DFT results

Q: What does DFT-LDA give for a S_Se[0] center (site 3 of 3) in Ta2Se3S (P3m1) (24-atom simulation cell, with respect to the elemental phases) (remark: doubtful: it includes the strain energy of another functional's geometry)?
A: The formation enthalpy is -0.56 eV.

Q: What does DFT-LDA give for a neutral Te vacancy (next to 3 Sb and 3 Sn) in SnBiSbTe4 (R3m) (28-atom cell, from the pure elements) (remark: doubtful: it includes the strain energy of another functional's geometry)?
A: The formation enthalpy is 2.31 eV.

Task: estimate the MACE-MPA-0 (machine-learned potential) result for a B_i[0] center in ZrBr3 (zirconium(III) bromide) (P6_3/mcm) (Zr-rich limit, 24-atom supercell) (remark: doubtful: it includes the strain energy of another functional's geometry).
Answer: formation enthalpy 3.37 eV

Task: estimate the DFT-LDA result for a V_Sb[0] center in GeBiSbTe4 (R3m) (28-atom simulation cell, with respect to the elemental phases) (remark: doubtful: it includes the strain energy of another functional's geometry).
Answer: formation enthalpy 1.59 eV